DFT results

crystal	theory	remark	energy of reaction with all species adsorbed separately [eV]
*CH₃CHCH → *CH₂CHCH + *H on theta-CuAl₂(001) (Al-terminated)	optB88-vdW//rev-vdW-DF2	not checked against measurements	0.54